Computed values

| crystal | space group | case | theory | result |
|---|---|---|---|---|
| Zr6CuIn | Pm-3 | - | DFT-LDA | electronic density of states near the Fermi level (within about 0.2 eV) 0.837 states/eV per atom |
| SrRuPb2O6 | R-3 | - | AM05+SOC | electronic density of states near the Fermi level (within about 0.2 eV) 0.424 states/eV per atom; largest local spin magnetic moment μ_spin 0.942 μB; maximum absolute local orbital moment 0.049 μB |
| ZrNbCN | P4/mmm | - | HSE06 hybrid DFT | electronic density of states near the Fermi level (within about 0.2 eV) 0.300 states/eV per atom; mean Fermi speed 9.523 10⁵ m/s |
| InGa3PSb3 | Amm2 | lattice parameters set to InGa3PAs3 values | DFT (PBEsol) | electronic density of states near the Fermi level (within about 0.2 eV) 0.121 states/eV per atom |